hybrid DFT (HSE06) gives tin-site titanium (Ti(Sn)) (site 2 of 2) in NbMoSn2S8 (Pmm2) (1-in-4 replacement) a density of states within about 0.4 eV of the Fermi level of 0.286 states/eV per atom.